DFT results

* alpha-Al2O3 (R-3c), Sb on Al's site, charge -1, spin 1/2, about C3 symmetry, nucleus: Al with 6 O at 1.88 to 2.00 Å, 3.17 Å from the atom with the most spin: DD-PBE0 on HSE06 geometries quadrupole coupling eQVzz/h of ²⁷Al 2.63 MHz, net spin on the atom (in its Voronoi cell) 0.025 electrons
* wurtzite aluminium nitride (P6_3mc), Cl_N, charge +1, spin 1/2, about Cs symmetry, nucleus: Al with 4 N at 1.87 to 1.90 Å, 3.32 Å from the atom with the most spin: HSE06 quadrupole coupling eQVzz/h of ²⁷Al -1.87 MHz, field-gradient asymmetry η 0.78, net spin on the atom (in its Voronoi cell) 0.011 electrons, net s spin on the atom (in its PAW sphere) 0.004 electrons, net p spin on the atom (in its PAW sphere) 0.003 electrons, net d spin on the atom (in its PAW sphere) 0.001 electrons